Task: estimate the r2SCAN result for LaRhPtGeSi [#129].
Answer: formation energy from the elements -1.01 eV/atom

Q: What does r2SCAN+U give for LiNiCrF6 [P42nm]?
A: The calculated Eg (direct) is 3.81 eV.